Simulation summary

Q: What does DFT (r2SCAN) give for rhombohedral RhCu6 [R-3m]?
A: The average imaginary part of the interband relative permittivity (800–2500 nm) is 50.

Task: estimate the DFT (r2SCAN) result for orthorhombic V12CrSi3 [Pmmm].
Answer: average V Bader charge 0.44 e, average Cr Bader charge -0.85 e and average Si Bader charge -1.48 e

Q: What does DFT (r2SCAN) give for rhombohedral Hf2V3Pt [R-3m]?
A: The unscreened plasma energy of the conduction electrons is 3.18 eV, the smallest principal Drude plasma energy ħω_p is 2.57 eV, the plasmonic quality factor −ε1/ε2 at 633 nm is 0.20, the solar absorptance αs (opaque) is 37 %, the visible transmittance T_vis at a film thickness of 10 nm is 16 % and the average imaginary part of the interband relative permittivity (800–2500 nm) is 52.

Task: estimate the r²SCAN+rVV10 result for monoclinic TlSnAsTe3 [P2_1/m].
Answer: average Tl Bader charge 0.45 e, average Sn Bader charge 0.74 e, average As Bader charge 0.03 e and average Te Bader charge -0.41 e